Calculated properties

Formula; Space group; Case; Functional; Remark; Result
trigonal Sn3PtSe8; P-3m1; -1.6% biaxial strain in the (0001) plane; rev-vdW-DF2; -; calculated band gap 0.0 eV
Ti3VSi8; Cm; -; DFT-r2SCAN; -; density of states within about 0.4 eV of the Fermi level 0.331 states/eV per atom
WC-type NbN; P-6m2; -; DFT-PBE; without LO-TO splitting; highest zone-center phonon 521 cm-1
CaBaSn2O6; P4/mmm; -; SevenNet-l3i5+D3(BJ) (machine-learned potential); -; lowest optical phonon at the zone centre (negative if imaginary) -122.1 cm⁻¹